First-principles data

Compound, Case, Method, Remark, "Minimum segregation energy over all sites, relative to a substitutional site in bulk NiSi (negative if bound) [eV]"
Mo_Ni at the (011) twin boundary of MnP-type NiSi, 1 solute atom per 0.66 nm², RPBE, not checked against measurements, -0.16
"Cl in place of Si at the Pnma-NiSi(010)/TaN(0001) coincidence interface, the latter Ta-terminated and WC-type", "solute coverage 1 atom per 1.42 nm², 5:19 coincidence cell, 7.4° rotation, TaN strained 3.5% and -3%", r2SCAN, "not checked against measurements; an idealized interface, with no sites tried inside the TaN", -1.39